Computed values

La1 Rh4 Si4 Sm1 (Cmmm) (-1% biaxial strain in the (010) plane) was studied in PBEsol+U, where its calculated band gap equals 0.00 eV. C12H12S4 (P21/c) (at 6 GPa) was studied in TASK, where its hole mass (harmonic mean over directions) equals 0.569 m_e. Within r2SCAN+D3(BJ), Al1 Ga7 Se7 Te1 (P3m1) (-1% uniaxial strain along [1-100]) is found to have an energy relative to the unstrained cell of 0.780 meV/atom and a uniaxial stress, positive in tension of -0.945 GPa. Within DFT-HSE06, Ge1 Si2 W2 Zr1 (Amm2) is found to have a density of states within about 0.2 eV of the Fermi level of 0.336 states/eV per atom.